Computed values

Ga5AlN3Sb3 (Pm) by MACE-MPA-0 (machine-learned potential) => bulk modulus 23 GPa
Ca2NH (P-3m1), on the lattice of Ca2NF by PBE => bulk modulus 51 GPa